[LAK on r²SCAN geometries] amorphous indium gallium oxide with an atomic In:Ga ratio of 1:2, Ga atom (bonded to 6 O; 3.71 Å from the defect) at an O vacancy (charge +2; the missing O was bonded to 1 In and 2 Ga; nearest metals Ga at 1.7 Å, Ga at 2.0 Å, In at 2.5 Å, Ga at 3.0 Å and Ga at 3.0 Å) (remark: such values missed their lab check; a learned potential made the glass): ⁷¹Ga quadrupole coupling constant (C_Q) = -12.0 MHz
[r²SCAN] amorphous indium gallium oxide with an atomic In:Ga ratio of 1:1, In atom (bonded to 6 O; 3.90 Å from the defect) at an O vacancy holding one H (charge +1; as H on metal; the missing O was bonded to 2 In and 1 Ga; nearest metals Ga at 1.7 Å, In at 2.2 Å, In at 2.3 Å, In at 3.6 Å and In at 3.7 Å) (remark: not checked against measurements; a learned potential made the glass; without the cell's charged background, about 0.2 eV higher per unit of positive charge; with the core hole its sign may differ): initial-state chemical shift of the In 1s binding energy from its mean in the defect-free film = 0.21 eV, initial-state In 1s core-level binding energy shift relative to the same atom in the defect-free structure = 0.08 eV
[LAK on r²SCAN geometries] Si-doped GaSb (F-43m, 2.7×10²⁰ cm⁻³, 1.56% of Sb sites substituted), periodic array of neutral dopants, at the undoped r2SCAN+rVV10 lattice, no spin-orbit coupling (remark: not checked against measurements): EV − EF (undoped host with the same number of holes in jellium) = 0.164 eV
[r²SCAN+rVV10] a-SiO2 (4.1 OH/nm²), gain peak (mostly the symmetric C-H stretch of CH3 bonded to N) in the infrared difference spectrum (after less before, reacting groups only, field normal to the surface, 20 cm-1 line width) of the step O-H* + (O)2Hf(NEtMe)2* → (O)3Hf(NEtMe)* + HNEtMe (earlier: Hf(NEtMe)4 binds at O-H and loses NEtMe as HNEtMe, then the grafted group loses NEtMe as HNEtMe to another O-H), 1.5 nm² cell (remark: such values missed their lab check in r2SCAN+rVV10; one small patch, and a learned potential made the glass; the product may have lower forms): harmonic vibrational frequency = 2974 cm⁻¹
[r²SCAN] Σ19 (331)[1-10] symmetric tilt grain boundary in fcc Ir, pulled along its normal at 0 K with the lateral lattice held, 28-site bicrystal 2.7 Å across at its narrowest with boundaries 13 Å apart, 450 eV cutoff (remark: not checked against measurements; usually a few % past an instability): ideal tensile strength σ_max (peak normal stress) = 33.7 GPa
[r²SCAN] amorphous gallium zinc oxide with an atomic Ga:Zn ratio of 1:1, H atom (neighbours Zn at 1.65 Å (which has 3 O), Zn at 1.72 Å (3 O); nearest O at 2.84 and 2.85 Å) at interstitial H (charge -1; as H on metal; nearest metals Zn at 1.7 Å, Zn at 1.7 Å, Zn at 3.2 Å, Ga at 3.3 Å and Ga at 3.3 Å) (remark: such values missed their lab check, which had only other elements; a learned potential made the glass; usually not the lowest form at this charge): ²H C_Q = 0.058 MHz, EFG asymmetry parameter η = 0.51
[r²SCAN] Ge in Fd-3m, Hf on Ge's site at the 90° Shockley partial, Burgers vector 1/6⟨112⟩, line along ⟨110⟩, glide plane (111), core structure: glide set, with the double-period reconstruction, one defect per 16.1 Å of line (remark: this method missed its lab check in Si): Eb to the dislocation (q = 0, Eb > 0 attractive) = 1.30 eV
[r²SCAN] rutile titania in P42/mnm, Mo interstitial (remark: the guest may have taken a host atom's site): minimum Mo–O interatomic distance in charge state +4 = 1.82 Å
[G0W0@ωB97X-D3(BJ)//ωB97X-D3(BJ)] gaseous WOCl4(AsH3), name: (arsine)tetrachlorooxotungsten (remark: not checked against measurements): vertical ionization energy from occupied level 13 (counted from the HOMO, degenerate levels as one) = 21.8 eV, vertical ionization energy from occupied level 14 (counted from the HOMO, degenerate levels as one) = 24.9 eV, vertical ionization energy from occupied level 15 (counted from the HOMO, degenerate levels as one) = 25.5 eV, vertical ionization energy from occupied level 16 (counted from the HOMO, degenerate levels as one) = 29.3 eV
[r²SCAN] wurtzite aluminum nitride in P63mc, Zn-vacancy pair (Zn_Al–V_Al), in its lowest form at each charge (remark: the spin is unsure; the pair may not be bound; its two charges lie on unlike sites or axes; not checked against measurements): transition level ε(-/2-) measured from the VBM = 1.84 eV, ∂(ε(-1/-2) − E_VBM)/∂P = 5 meV/GPa, pressure coefficient of EC − ε(-1/-2) = 37 meV/GPa
[r²SCAN+rVV10 on rescaled rev-vdW-DF2 geometries] inward diffusion of S at the Ru(10-11) surface, 1.5 S atoms/nm², from its most stable site on the surface to that 2.15 to 4.3 Å deep (remark: not checked against measurements; the saddle leads to a state with a displaced host atom): overall classical barrier height (ZPE excluded) = 6.29 eV
[RPBE + harmonic transition-state theory on rescaled rev-vdW-DF2 geometries and vibrations] inward transport of atomic hydrogen at the ScSi (010) facet terminated by scandium, axes c < a < b, the most weakly bound atom of an adsorbed layer of 10.3 H atoms/nm² (6 per cell), with the others left on the surface, from its most stable site on the surface to that up to 2.15 Å deep, no tunneling (remark: not checked against measurements): base-10 logarithm of the rate constant in s⁻¹ at 200 °C = 2.5, base-10 logarithm of the rate constant in s⁻¹ at 300 °C = 4.4, base-10 logarithm of the rate constant in s⁻¹ at 400 °C = 5.7
[r²SCAN+rVV10] a-GeS2, reaction S-S + HBr → S-Br + H-S of one molecule with one S-S bond, at one 2.06 Å bond picked for a low product, with the attacked S bonded to 1 S and 1 Ge, and the leaving S to 1 S and 1 Ge at an angle of 114° to the bond, at the transition state (remark: a learned potential made the glass): imag. freq. (rest of host fixed) = 54 cm⁻¹, S(attacked)–S(leaving) distance = 2.04 Å, distance between the attacked S and the Br of the molecule = 3.09 Å, distance between the attacking molecule's bromine and the transferring hydrogen = 2.92 Å, distance between the leaving S and the transferred H = 1.38 Å
[r²SCAN] amorphous gallium zinc oxide with an atomic Ga:Zn ratio of 1:5, Zn atom (bonded to 5 O; to 4 O without the defect; 2.80 Å from the defect) at interstitial H (charge -1; as a hydroxyl; nearest metals Zn at 2.4 Å, Zn at 2.5 Å, Zn at 2.5 Å, Zn at 2.8 Å and Zn at 3.1 Å) (remark: not checked against measurements; a learned potential made the glass; it may ionize in a larger cell; metals trap two of the electrons, and in HSE06 such forms are almost never as stable as charge +1; without the cell's charged background, about 0.2 eV higher per unit of positive charge; with the core hole its sign may differ): initial-state chemical shift of the Zn 1s binding energy from its mean in the defect-free film = -0.59 eV, initial-state Zn 1s core-level binding energy shift relative to the same atom in the defect-free structure = -0.26 eV
[HSE06] IGZO (InGaZnO4) in P2/m, W-vacancy pair (W_In–V_Ga), Ga and Zn ordered in rows, charge -1, spin 1/2, on the In site with 6 O at a mean 2.19 Å, about C1 symmetry, nucleus: O with 1 W at 2.00 Å, 1 Ga at 2.09 Å and 2 In at 2.27 to 2.31 Å, 2.0 Å from the atom with the most spin (remark: sensitive to the k-mesh): a_iso(¹⁷O) = -0.06 MHz, electron–nuclear dipolar coupling constant T for ¹⁷O (A∥ = A_iso + 2T) = -5.83 MHz, spin density integrated over the atom's Voronoi cell = 0.045 electrons, PAW-sphere p spin population of the atom = 0.011 electrons
[r²SCAN-D4/SMD//B3LYP-D4] aqueous-phase reaction of H2O with SiF3-SiH2SiH3 (Si cluster model) that breaks the Si-Si bond, 3 further explicit waters, in pure water, associative path (remark: this method missed its lab check; the change with temperature is unreliable): log10 of the Eyring rate constant per bond (s⁻¹) in pure water at 80 °C = 0.5, log10 of the Eyring rate constant per bond (s⁻¹) in pure water at 160 °C = 1.3